DFT results

[RPBE on rescaled r2SCAN geometries] orthorhombic zirconium disilicide (space group Cmcm), fluorine trapped by the silicon vacancy, the lowest of the inequivalent Si sites (remark: not checked against measurements): log10 of the vacancy-to-host-atom ratio at which half of the fluorine is trapped at 100 °C = -27.3, log10 of the vacancy-to-host-atom ratio at which half of the fluorine is trapped at 400 °C = -15.5, log10 of the vacancy-to-host-atom ratio at which half of the fluorine is trapped at 800 °C = -10.1